First-principles data

With PBE, we obtain for Hf4C3N (Pm-3m) a bulk modulus of 250 GPa.